Computed values

Crystal, Case, Theory, Remark, Result
the gas-phase reaction TaEt4 → TaEt3 + Et, -, a collision-limit estimate on CCSD(T)//PBE0-D3(BJ), not checked against measurements; a ground state's spin is unsure, "upper-bound log10 k(p→∞) at 200 °C, with k in s⁻¹ -10.2; upper-bound log10 k(p→∞) at 300 °C, with k in s⁻¹ -5.0; upper-bound log10 k(p→∞) at 400 °C, with k in s⁻¹ -1.4"
gaseous W(CO)(PH3)⁻, "doublet, anion of: carbonyl(phosphine)tungsten", ωB97X-D3(BJ), -, net Hirshfeld charge on the W atom -0.43 e; Hirshfeld charge of the carbonyl ligand -0.48 e; Hirshfeld partial charge on the phosphine ligand -0.09 e; unpaired spin population on tungsten from Hirshfeld analysis 0.85; Hirshfeld spin population on the carbonyl ligand 0.03; Hirshfeld spin population of the coordinated phosphine 0.11